Simulation summary

Ta2Pt (I4/mcm) by EAM (force field) -> Hill-averaged shear modulus GH 59.70 GPa, E_VRH 162.5 GPa, C11 270.5 GPa, C12 195.5 GPa, C13 146.9 GPa, C33 249.1 GPa
BaCuAs (I4_1md), S(As) defect, 1 in 10 by HSE06 -> substitution energy -0.32 eV
LiMgPdSn (F-43m), In(Mg) defect, 12.5% In by MS2 -> density of states N(E) averaged over approximately EF ± 0.4 eV 0.248 states/eV per atom
HfSi2 (P6_222), (0001) surface plane, 11.3 Å film by PBEsol -> work function 3.60 eV [experiment: HfSi2 (Cmcm): work function 4.51 eV (298 K)]
Sc5CuSe6S2 (R3m) by LDA (remark: doubtful: it includes the strain energy of another functional's geometry) -> ΔE_mix vs. F-43m Sc5CuS8 and F-43m Sc5CuSe8 1.913 meV per atom
Ca3Zr3Te3S2O16 (P1), far pair by HSE06 -> lattice parameter a 7.669 Å, unit-cell edge length b 7.182 Å, lattice parameter c 8.079 Å, d_min(S–S) 3.579 Å
MgYCuP2 (P3m1), (11-20) surface plane, 4.0 Å film by PBEsol -> ionization energy 4.12 eV
Ga2SeTe2 (Cc), (010) surface, 7.0 Å film by r2SCAN -> ionization energy 4.87 eV
Ti3CuGa3 (C2/m), (001) surface, 13.4 Å film by HSE06 -> work function 4.26 eV
InGa6P7 (R3m), Al(Ga) defect (site 1 of 6), 1 in 18 by HSE06 (remark: doubtful: it includes the strain energy of another functional's geometry) -> substitution energy -0.44 eV
InNiF6 (R-3), (10-10) surface plane, 5.8 Å film by r2SCAN -> maximum spin magnetic moment on a single atom 2.079 μB
La3AuGa3Ge2 (P-62m), (10-10) surface plane, 12.6 Å film by r²SCAN+D3(BJ)-ATM+SOC -> density of states N(E) averaged over approximately EF ± 0.2 eV 0.383 states/eV per atom
LiNi2IO6 (R3), neutral I-on-Li antisite, 40-atom cell by mTASK -> maximum spin magnetic moment on a single atom 1.734 μB
CsCuF3 (P4/mbm), (1 0 0) surface plane, 12.9 Å film by EV93 -> theoretical band gap Eg 0.00 eV
Ga3NPAs (P3m1), neutral As(i) defect, 36-atom cell, from the pure elements by PET-OMat-S+D3(BJ) (machine-learned potential) (remark: doubtful: the cells may differ in a second way, such as a distortion that only some of them made, so their differences needn't come from the stated change) -> energy of formation 0.05 eV
MgHfSb (P4/nmm) by r2SCAN -> lattice parameter a 4.293 Å, lattice parameter c 7.394 Å, mass density 7.909 g/cm³, average nearest-neighbor distance ⟨dNN⟩ 2.936 Å, shortest interatomic distance d_min 2.891 Å
Pt2Ni3Cu5 (P-6m2), Au(Ni) defect (site 2 of 2), 16.7% Au by LDA -> density of states N(E) averaged over approximately EF ± 0.4 eV 0.901 states/eV per atom, maximum spin magnetic moment on a single atom 0.013 μB
Bi2SbGaTe6 (Pm) by HSE06 (remark: doubtful) -> theoretical min. direct gap 0.806 eV
LiH2N (C2/c), freestanding sheet, 2 layers by HISS -> theoretical band gap Eg 4.78 eV
laurionite-type BaHOCl, (0 1 0) surface plane, 7.1 Å film by TASK -> ionization energy 5.62 eV
Zr2InC (R-3m), neutral B(i) defect, 52-atom cell, from the pure elements by r2SCAN -> energy of formation 1.31 eV
Ir2PdSi2 (P4/mbm), (1 0 0) surface plane, 7.0 Å film by PBEsol -> density of states N(E) averaged over approximately EF ± 0.2 eV 0.527 states/eV per atom
RaBiO2I (Cmcm) by PET-MAD-S 1.6 (machine-learned potential) -> mean atomic volume 27.3 Å³ per atom
Ca6NiAs2 (P-62m), (10-10) surface plane, 13.6 Å film by LDA -> density of states N(E) averaged over approximately EF ± 0.2 eV 0.506 states/eV per atom
GdLa2O3 (P-3m1), (10-10) surface plane, 6.1 Å film by r2SCAN -> magnetic moment per atom 1.18 μB/atom
Hf5Te4 (I4/m) by optB88-vdW -> density of states N(E) averaged over approximately EF ± 0.4 eV 0.589 states/eV per atom
MgAl2O4 (I4_1/amd), Pd(Mg) defect, 1 in 4 by HSE06 (remark: doubtful: it includes the strain energy of another functional's geometry) -> substitution energy 7.50 eV
Hf4Ti4C5 (R3m) by mBEEF -> enthalpy of formation -0.81 eV per atom
In3AlO6 (P-6m2), (11-20) surface plane, 5.1 Å film by HSE06 -> ionization energy 6.72 eV
Cd3HgZn2Se6 (Cm), neutral Va(Se) defect (next to 1 Cd, 1 Hg and 2 Zn), 36-atom cell, from the pure elements by PBEsol -> energy of formation 1.87 eV
Ti2HfMoC4 (C2/m), (010) surface, 4.6 Å film by r2SCAN -> average nearest-neighbor distance ⟨dNN⟩ 2.082 Å, slab thickness d between the centres of the outermost atoms 3.266 Å, shortest interatomic distance d_min 2.037 Å
CoNi5Cu4 (P4/mmm), (110) surface, 3.5 Å film by HSE06 (remark: doubtful: the cells may be in different spin or electronic states, so their differences needn't come from the stated change) -> density of states N(E) averaged over approximately EF ± 0.2 eV 0.138 states/eV per atom, degree of spin polarisation around EF 26.21 %, maximum spin magnetic moment on a single atom 2.219 μB